Computed values

La2VPt3Si4 in P-4m2, tetragonal, Al-for-Si substitution (Al_Si) (site 2 of 3), 1 in 16 by PBEsol => substitution energy E_sub 0.0 eV
Ga5Al3Te3Se5 in P3m1, trigonal, P-for-Se substitution (P_Se) (site 5 of 5), 1 in 15 by r²SCAN+rVV10 => substitution energy E_sub 1.5 eV
SrCaSi4 in I-4m2, Mg substituting for Ca, 1 in 5 by PET-OMat-S (machine-learned potential) => substitution energy E_sub 1.8 eV
BaCaNi2Si2 in P4mm, tetragonal, K-for-Ba substitution (K_Ba), 1 in 4 by TM (remark: doubtful: it includes the strain energy of another functional's geometry) => substitution energy E_sub 1.3 eV
ZrPdSi in P31m, Ga substituting for Si (next to 6 Pd and 3 Zr), 1 in 9 by r²SCAN+SOC (remark: doubtful: it includes the strain energy of another functional's geometry) => substitution energy E_sub 0.5 eV
Rb2PbZnF6 in Fm-3m, O substituting for F, 1 in 24 by PBEsol (remark: doubtful: the cell isn't fully relaxed) => substitution energy E_sub 3.3 eV
Cd3Hg2Se5 in Cm, monoclinic, Sb-for-Se substitution (Sb_Se) (site 3 of 5), 1 in 15 by r2SCAN => substitution energy E_sub 2.2 eV
Cd5HgSe6 in R3, rhombohedral, Bi-for-Se substitution (Bi_Se) (site 3 of 4), 1 in 12 by r2SCAN => substitution energy E_sub 2.8 eV
LiBa2AlS4 in P2_1/m, monoclinic, Br-for-S substitution (Br_S) (site 1 of 3), 1 in 16 by LDA (remark: doubtful: it includes the strain energy of another functional's geometry) => substitution energy E_sub 0.8 eV
Ta2Ru5Al3 in P-1, triclinic, Si-for-Al substitution (Si_Al) (site 1 of 2), 1 in 9 by r²SCAN+D3(BJ) => substitution energy E_sub -0.1 eV
KNaCu2Te2 in P-3m1, trigonal, Bi-for-Te substitution (Bi_Te), 1 in 8 by MACE-MPA-0 (machine-learned potential) => substitution energy E_sub 1.5 eV
Ga5Al3Sb8 in Cm, monoclinic, Ge-for-Al substitution (Ge_Al) (site 2 of 3), 1 in 6 by r²SCAN+SOC (remark: doubtful: it includes the strain energy of another functional's geometry) => substitution energy E_sub 1.3 eV
Ca2PtAu in Fm-3m, cubic, Zr-for-Ca substitution (Zr_Ca), 1 in 16 by r²SCAN+SOC (remark: doubtful: it includes the strain energy of another functional's geometry) => substitution energy E_sub -0.1 eV
CdAlSbSe in R3m, rhombohedral, Bi-for-Sb substitution (Bi_Sb), 1 in 16 by PBEsol+D3(BJ) (remark: doubtful: it includes the strain energy of another functional's geometry) => substitution energy E_sub 0.5 eV
Hf3Ti2Se9Te in P3m1, trigonal, Ta-for-Hf substitution (Ta_Hf) (site 1 of 3), 1 in 9 by rVV10 => substitution energy E_sub 1.9 eV
V3W5 in Im-3m, cubic, Nb-for-W substitution (Nb_W) (next to 6 V and 2 W), 1 in 20 by r2SCAN => substitution energy E_sub 0.3 eV